monoclinic HfO2 (P21/c), V_O-F_O complex, charge 0, spin 1/2, on the O site with 4 Hf at a mean 2.20 Å and the O site with 3 Hf at a mean 2.08 Å, about C1 symmetry, nucleus: F with 3 Hf at 2.13 to 2.26 Å, part of the defect, 2.21 Å from the atom with the most spin
functional: HSE06 hybrid DFT
net spin on the atom (in its Voronoi cell): 0.049 electrons
net p spin on the atom (in its PAW sphere): 0.007 electrons

4H-SiC (P63mc), Si on C's site next to interstitial H, 4H polytype, charge 0, spin 1/2, on the hexagonal site of C, about Cs symmetry, nucleus: Si with 3 C at 1.87 Å and 1 Si at 2.15 Å, 2.5 Å from the atom with the most spin, mean of 2 alike
functional: DD-PBE0 on HSE06 geometries
remark: this charge is never the stable one
net spin on the atom (in its Voronoi cell): 0.015 electrons

Si-I, Fe_i-Ga_Si complex, charge +1, spin 2, about Cs symmetry, nucleus: Fe with 1 Ga at 2.43 Å and 9 Si at 2.46 to 2.89 Å, part of the defect and with the most spin
functional: HSE06 hybrid DFT
net spin on the atom (in its Voronoi cell): 3.176 electrons
net s spin on the atom (in its PAW sphere): 0.019 electrons
net p spin on the atom (in its PAW sphere): 0.017 electrons
net d spin on the atom (in its PAW sphere): 3.109 electrons

β-Si3N4 (P63/m), Ti on Si's site next to a vacancy of N, charge 0, spin 1/2, on the N site with 3 Si at a mean 1.73 Å, about Cs symmetry, nucleus: Si with 3 N at 1.73 to 1.77 Å, 2.66 Å from the atom with the most spin
functional: PBEsol on HSE06 geometries
net spin on the atom (in its Voronoi cell): 0.111 electrons

α-quartz SiO2 (P3221), Mg_Si-B_Si complex, charge -2, spin 1/2, about C1 symmetry, nucleus: Si with 4 O at 1.59 to 1.62 Å, 3.48 Å from the atom with the most spin
functional: r2SCAN on HSE06 geometries
net spin on the atom (in its Voronoi cell): 0.001 electrons